Computed values

When the cadmium hafnium oxide CdHfO3 [R3c] (R3 order with 100% unlike pairs) is calculated with DFT-LDA (remark: doubtful: it includes the strain energy of another functional's geometry), the energy relative to the R-3 order is -14.83 meV/atom.

We ran r2SCAN meta-GGA on the zinc iridium bromide ZnIrBr6 [P-3] (remark: doubtful: the cells may differ in a second way, such as a distortion that only some of them made, so their differences needn't come from the stated change) and found that its energy relative to the R-3 order is -18.53 meV/atom.